Calculated properties

| compound | space group | case | functional | remark | result |
|---|---|---|---|---|---|
| gallium(III) nitride (GaN) | - | complex of substitutional In on the Ga site and substitutional Cd on the Ga site, charge 0, spin 1/2, about Cs symmetry, nucleus: Ga with 4 N at 1.89 to 1.95 Å, 3.91 Å from the atom with the most spin, mean of 2 alike | PBEsol on HSE06 geometries | the isotropic part lacks core polarization | ⁶⁹Ga isotropic hyperfine coupling -24.5 MHz; b(⁶⁹Ga) (axial hf term, A∥ = a + 2b) -1.05 MHz |
| SiMe3(NHSiMe3) adsorbed on bare Al(111) | - | coverage 0.91 per nm², intact | r2SCAN+rVV10 | - | surface preparation energy (distortion to the adsorption geometry) -0.01 eV; energy cost of distorting the adsorbate from its free geometry to its adsorbed geometry 0.03 eV; interaction term of the adsorption energy, with adsorbate and surface in their deformed geometries -0.53 eV; nonlocal correlation contribution to the adsorption energy (dispersion) -0.41 eV |
| a-In-Ga-O (cation ratio In:Ga = 1:1) | - | In atom (bonded to 5 O; 3.69 Å from the defect) at interstitial H (charge -1; as H on metal; nearest metals Ga at 1.8 Å, In at 1.9 Å, In at 3.0 Å, In at 3.6 Å and In at 3.7 Å) | r2SCAN meta-GGA | such values missed their lab check, which had only other elements; a learned potential made the glass; usually not the lowest form at this charge; includes a lasting rearrangement of the glass | ¹¹⁵In quadrupole coupling C_Q (eQV_zz/h) 244 MHz; electric-field-gradient (EFG) asymmetry η 0.73 |
| monoclinic ZrO2 | P21/c | N on O's site next to Ta on Zr's site, charge +1, spin 1/2, on the O site with 3 Zr at a mean 2.09 Å, about C1 symmetry, nucleus: Zr with 6 O at 2.03 to 2.26 Å and 1 N at 2.25 Å, 2.25 Å from the atom with the most spin | r2SCAN on HSE06 geometries | hardly checked against measurements for such a metal; this charge is never the stable one; the isotropic part lacks core polarization; in a test radical the isotropic part was over 25% off the all-electron value | axial hyperfine parameter b of ⁹¹Zr (defined by A∥ = a + 2b) 0.55 MHz |
| aqueous conversion of [CuF2(H2O)4]⁺ (octahedral, triplet) to [CuF2(H2O)3]⁺ (square pyramidal, singlet) | - | balanced by liquid water | LC-ωPBE-D3(BJ)/SMD//B3LYP-D4 with no outer waters | not checked against measurements | standard Gibbs energy change at 25 °C 32.6 kJ mol⁻¹ |
| Ni2Al3 | P-3m1 | K migration by the vacancy mechanism, on Al's site, paired with a vacancy of Al | optB86b-vdW on r2SCAN geometries | the same calculation in r2SCAN missed its lab check; an upper bound | Ea for diffusion at constant cv -0.06 eV |
| the aqueous cleavage of the Si-Si bond of Si(SiH3)(OH)2-SiH3 (a cluster model of silicon) by water | - | 4 further explicit waters, in pure water, direct path with no adduct | ωB97M-V/C-PCM//B3LYP-D4 | this method missed its lab check; the change with temperature is unreliable | log10(k_Eyring/s⁻¹) per bond at 80 °C in pure water -2.8; log10(k_Eyring/s⁻¹) per bond at 160 °C in pure water -1.8 |
| bare m-HfO2(001) surface | - | C atom (bonded to O and Co, and to O of the surface; one of 2 alike) of intact adsorbed CoCp(CO)2, coverage 0.95 per nm² | PBEsol ΔSCF on r2SCAN+rVV10 geometries | its lab check passed, but had no case like this; the surface is metastable, as it has a lower form; a bond of the surface opens; less sure, as electrons probably drifted into a level that the hole pulls down | C 1s BE (vs. E_vac of the adsorbate-free surface, one-point calibration to experiment) 292.75 eV |